pyrite-type nickel diarsenide (space group #205), r²SCAN geometry
functional: r2SCAN + spin-orbit coupling
Fermi velocity averaged over the Fermi surface: 3.98 ×10⁵ m/s